DFT results

ordered Sn0.5Si0.5O2 (No. 65), +0.5% isotropic strain within the (001) plane / PBEsol / longest Si bond length in the first coordination shell 1.865 angstrom / strain perpendicular to the (001) plane -0.330 %
orthorhombic tridymite (SiO2) (C2221) / PBE / longest Si bond length in the first coordination shell 1.637 angstrom
ordered W0.5Mo0.5Si2 (No. 3), -1% isotropic strain within the (001) plane / PBEsol / longest Si bond length in the first coordination shell 2.688 angstrom / strain perpendicular to the (001) plane 0.532 %
TiCoSi (Pnma), -1.5% uniaxial strain along [010] / PBE / longest Si bond length in the first coordination shell 2.630 angstrom / average transverse strain 0.500 %